Computed values

rhombohedral Pd3Pt2Cu6 (space group R-3m)
functional: r²SCAN
smallest copper–copper separation d_min: 2.49 Å
minimum Pd–Cu interatomic distance: 2.62 Å
minimum Pt–Cu interatomic distance: 2.65 Å